DFT results

1. Mg2Cu3SbO6 [#167], -0.8% biaxial strain in the (10-10) plane: N12-SX calculated smallest direct gap 2.592 eV
2. Ba4Nb2O9 [#176]: HSE06 hybrid DFT calculated smallest direct gap 5.237 eV
3. InAlB2N4 [#156]: GW (G0W0@r²SCAN) calculated smallest direct gap 2.110 eV, median energy of the optical transitions 9.841 eV
4. ScAgSe2 [#19]: GW (G0W0@r²SCAN) calculated smallest direct gap 1.913 eV